Q: What does DFT-r2SCAN give for ordered Ga0.75Al0.25Sb0.5As0.5 in Pmm2?
A: The hole mass (harmonic mean over directions) is 0.107 m_e.

Task: estimate the DFT-PBEsol result for A15 Mo3Sn (-2% biaxial strain in the (001) plane).
Answer: density of states within about 0.2 eV of the Fermi level 0.585 states/eV per atom, energy relative to the unstrained cell 20.54 meV/atom and mean in-plane stress, positive in tension -10.55 GPa

Q: What does DFT-r2SCAN give for LaGaAl3 in I4mm?
A: The resistivity at 300 K is 21 μΩ cm.

Q: What does HISS give for CuNiGe3O8 in Cm (-1.5% biaxial strain in the (100) plane)?
A: The largest spin moment on one atom is 1.757 μB, the energy relative to the unstrained cell is 7.147 meV/atom and the mean in-plane stress, positive in tension is -7.681 GPa.

Task: estimate the rigid-ion Morse (force field) result for BaSr2TiSn2O9 in P3m1.
Answer: shear modulus (Hill average) 90.95 GPa, Young's modulus (Hill average) 229.0 GPa, highest zone-centre vibration of the computed cell 829.2 cm⁻¹, Poisson's ratio (Hill average) 0.259, longitudinal speed of sound in a polycrystal 6.700 km/s and transverse speed of sound in a polycrystal 3.822 km/s

Task: estimate the DFT-PBEsol result for ZrPtO4 in I4_1md.
Answer: bulk modulus 228 GPa

Q: What does r²SCAN+rVV10 give for AgAl5 in C2/m (remark: doubtful)?
A: The Drude plasma energy (mean over directions) is 9.216 eV and the resistivity times mean free path, ρλ (mean over directions) is 7.237 10⁻¹⁶ Ω m².

Task: estimate the DFT-r2SCAN result for ordered Cs0.5Na0.5LiTe in P4mm.
Answer: electron effective mass 0.30 m_e

Q: What does LAK give for GaAlNAs in P-4m2 (on the lattice of GaAlNP)?
A: The computed band gap is 0.0 eV.

Q: What does DFT-r2SCAN give for ordered Zr0.5Hf0.5N in Pmma?
A: The volume is 12 Å³/atom.

Q: What does HISS give for Pt5SnSi in P4/mmm?
A: The density of states within about 0.2 eV of the Fermi level is 0.114 states/eV per atom.

Q: What does GAM give for LaCu3 in R-3m?
A: The formation energy is 0.0 eV/atom.